Simulation summary

Compound  System  Functional  Remark  ETS − EIS, with the adsorbed reactant as initial state [eV]
reaction Ru(acac)2(CO)* → Ru(acac)(CO)* + acac* on Ru(10-11)  acac: acetylacetonate  rev-vdW-DF2  this method missed its lab check; the barrier may be too low, as DFT didn't follow the whole path  0.54